K5V3F14 (Cccm) by r2SCAN+U → first-neighbor distance r(V–F) 1.91 Å, first-neighbor distance r(K–F) 2.55 Å
orthorhombic SrGdCuTeSe2 (Cmcm) by r2SCAN+rVV10 → first-neighbor distance r(Cu–Se) 2.45 Å, first-neighbor distance r(Cu–Te) 2.63 Å, first-neighbor distance r(Gd–Se) 2.89 Å, first-neighbor distance r(Sr–Se) 3.14 Å
orthorhombic Sr3Au4Al4 (Immm) by r2SCAN meta-GGA → first-neighbor distance r(Au–Al) 2.68 Å, first-neighbor distance r(Sr–Au) 3.08 Å
Rb3SrCd2Br9 (P-3m1) by r2SCAN+rVV10 → first-neighbor distance r(Cd–Br) 2.71 Å, first-neighbor distance r(Sr–Br) 2.94 Å, first-neighbor distance r(Rb–Br) 3.73 Å
monoclinic La3Co2Ga3 (C2/m) by r2SCAN meta-GGA → first-neighbor distance r(Co–Ga) 2.40 Å, first-neighbor distance r(La–Co) 2.48 Å, first-neighbor distance r(La–Ga) 3.23 Å, dNN(Ga–Ga) 3.31 Å
triclinic C24H24Cl6Cu2N4O8 (P-1) by r2SCAN+rVV10 → first-neighbor distance r(Cu–O) 1.97 Å
tetragonal YFeGe3 (I4mm) by r2SCAN meta-GGA → first-neighbor distance r(Fe–Ge) 2.22 Å, first-neighbor distance r(Y–Ge) 3.05 Å
orthorhombic PuAsOSe2 (Pccm) by r2SCAN meta-GGA → first-neighbor distance r(Pu–O) 2.34 Å, first-neighbor distance r(As–Se) 2.38 Å
orthorhombic La2Pd9Al (Cmmm) by r2SCAN meta-GGA → first-neighbor distance r(Pd–Al) 2.61 Å, dNN(Pd–Pd) 2.63 Å, first-neighbor distance r(La–Pd) 3.05 Å
tetragonal FeIr4Zn2Sn (P4/mmm) by r2SCAN meta-GGA → first-neighbor distance r(Fe–Ir) 2.62 Å, first-neighbor distance r(Ir–Zn) 2.62 Å, first-neighbor distance r(Ir–Sn) 2.68 Å
AuNb2Se4 (P3m1) by r2SCAN+rVV10 → first-neighbor distance r(Au–Se) 2.43 Å, first-neighbor distance r(Nb–Se) 2.59 Å
monoclinic C8H14O6 (P21) by r2SCAN+rVV10 → first-neighbor distance r(H–O) 0.98 Å, first-neighbor distance r(C–H) 1.09 Å, first-neighbor distance r(C–O) 1.21 Å
cubic Ta3CoGa2C (Fd-3m) by r2SCAN meta-GGA → first-neighbor distance r(Ta–C) 2.17 Å, first-neighbor distance r(Co–Ga) 2.49 Å
EuDyPd2In4 (Amm2) by r2SCAN meta-GGA → first-neighbor distance r(Pd–In) 2.76 Å, first-neighbor distance r(Dy–Pd) 2.97 Å, first-neighbor distance r(Eu–Pd) 2.97 Å
monoclinic Ca2HfTaP4 (P2/m) by r2SCAN meta-GGA → first-neighbor distance r(Ta–P) 2.57 Å, first-neighbor distance r(Hf–P) 2.63 Å, first-neighbor distance r(Ca–P) 2.82 Å
orthorhombic NaMnZrS3 (Cmcm) by r2SCAN meta-GGA → first-neighbor distance r(Mn–S) 2.31 Å, first-neighbor distance r(Zr–S) 2.62 Å, first-neighbor distance r(Na–S) 2.91 Å
triclinic Li4Cu3Cr3Te2O16 (P1) by r2SCAN+U → first-neighbor distance r(Li–O) 1.80 Å, first-neighbor distance r(Cr–O) 1.84 Å, first-neighbor distance r(Cu–O) 1.89 Å, first-neighbor distance r(Te–O) 1.90 Å
cubic TiIrCuAl (F-43m) by r2SCAN meta-GGA → first-neighbor distance r(Ir–Al) 2.62 Å, first-neighbor distance r(Ti–Cu) 2.62 Å, first-neighbor distance r(Ti–Ir) 2.62 Å
trigonal Sc3AsP2 (P-3m1) by r2SCAN meta-GGA → first-neighbor distance r(Sc–P) 2.66 Å, first-neighbor distance r(Sc–As) 2.72 Å
monoclinic Tl2RhS3 (P21/m) by r2SCAN meta-GGA → first-neighbor distance r(Rh–S) 2.37 Å, first-neighbor distance r(Tl–S) 2.84 Å
orthorhombic Ni3AsS (Pmc21) by r2SCAN meta-GGA → first-neighbor distance r(Ni–S) 2.19 Å, first-neighbor distance r(Ni–As) 2.28 Å
tetragonal Rb2TcI5Br (I4mm) by r2SCAN+rVV10 → first-neighbor distance r(Tc–Br) 2.53 Å, first-neighbor distance r(Tc–I) 2.72 Å, first-neighbor distance r(Rb–I) 3.92 Å
tetragonal CaPd4Si3 (P4/mmm) by r2SCAN meta-GGA → dNN(Si–Si) 2.39 Å, first-neighbor distance r(Pd–Si) 2.43 Å, first-neighbor distance r(Ca–Si) 3.14 Å
monoclinic Ba6P2NSe (P21/c) by r2SCAN+rVV10 → first-neighbor distance r(Ba–N) 2.72 Å, first-neighbor distance r(Ba–Se) 3.17 Å, first-neighbor distance r(Ba–P) 3.22 Å
rhombohedral SrNb2V2O11 (R-3m) by r2SCAN meta-GGA → first-neighbor distance r(V–O) 1.63 Å, first-neighbor distance r(Nb–O) 1.90 Å, first-neighbor distance r(Sr–O) 2.63 Å
orthorhombic K5Li2PrF10 (Pnma) by r2SCAN meta-GGA → first-neighbor distance r(Li–F) 1.79 Å, first-neighbor distance r(Pr–F) 2.36 Å, first-neighbor distance r(K–F) 2.57 Å
hexagonal Ti6CrSb2 (P-62m) by r2SCAN meta-GGA → first-neighbor distance r(Ti–Cr) 2.47 Å, first-neighbor distance r(Ti–Sb) 2.83 Å
orthorhombic Ti2VIr3 (Pmmm) by r2SCAN meta-GGA → dNN(V–V) 2.61 Å, first-neighbor distance r(V–Ir) 2.64 Å, first-neighbor distance r(Ti–Ir) 2.66 Å
orthorhombic Sr2ReO3N (Cmcm) by r2SCAN meta-GGA → first-neighbor distance r(Re–N) 1.85 Å, first-neighbor distance r(Re–O) 2.04 Å, first-neighbor distance r(Sr–O) 2.45 Å
Be2V2O7 (C2/c) by r2SCAN meta-GGA → first-neighbor distance r(Be–O) 1.60 Å, first-neighbor distance r(V–O) 1.67 Å
monoclinic K4AuHI2 (P2/m) by r2SCAN+rVV10 → first-neighbor distance r(K–H) 3.09 Å, first-neighbor distance r(K–Au) 3.26 Å, first-neighbor distance r(K–I) 3.39 Å
tetragonal LiGdOS (P4/nmm) by r2SCAN meta-GGA → first-neighbor distance r(Gd–O) 2.26 Å, first-neighbor distance r(Li–S) 2.42 Å